{"compound": "am-InGaZnO4", "system": "Zn atom (neighbours O at 1.92, 1.96, 2.11 and 2.20 Å; nearest metal Ga at 2.78 Å; 2.53 Å from the defect) at interstitial H (charge +1; as a hydroxyl; nearest metals Zn at 2.4 Å, Zn at 2.5 Å, Zn at 2.5 Å, In at 2.7 Å and Ga at 2.9 Å)", "method": "r2SCAN ΔSCF", "remark": "not checked against measurements; a learned potential made the glass; without the cell's charged background, about 0.2 eV higher per unit of positive charge", "core-level Zn 2p binding-energy shift (relative to its element's mean in the defect-free film) [eV]": 0.38}
{"compound": "amorphous In-Ga-Zn oxide (In:Ga:Zn = 1:1:4)", "system": "Zn atom (with a share of the trapped electrons; neighbours O at 1.97, 2.02 and 2.14 Å; nearest metal Zn at 2.55 Å; 1.67 Å from the defect) at an O vacancy (charge 0; the missing O was bonded to 4 Zn; nearest metals Zn at 1.7 Å, Zn at 1.9 Å, Zn at 1.9 Å, Zn at 3.0 Å and In at 3.4 Å)", "method": "LAK ΔSCF on r2SCAN geometries", "remark": "not checked against measurements; a learned potential made the glass", "core-level Zn 2p binding-energy shift (relative to its element's mean in the defect-free film) [eV]": 0.07}
{"compound": "diamond cubic Si", "space_group": "Fd-3m", "system": "Zn on Si's site next to Zn on Si's site, charge -2, atom: Zn with 3 Si at 2.33 Å and 1 Zn at 2.88 Å, part of the defect", "method": "PBEsol ΔSCF on r2SCAN geometries", "remark": "such values missed their lab check, which had only other elements; one k-point can split like atoms by about 0.3 eV", "core-level Zn 2p binding-energy shift (relative to Zn on Si's site at charge -2) [eV]": 0.53}
{"compound": "a-InGaZnO (In:Ga:Zn = 1:3:2)", "system": "Zn atom (neighbours O at 1.92, 1.95, 1.98 and 2.02 Å; nearest metal Zn at 2.88 Å), no defects, quench #3", "method": "LAK ΔSCF on r2SCAN geometries", "remark": "not checked against measurements; a learned potential made the glass", "core-level Zn 2p binding-energy shift (relative to its element's mean in the defect-free film) [eV]": -0.07}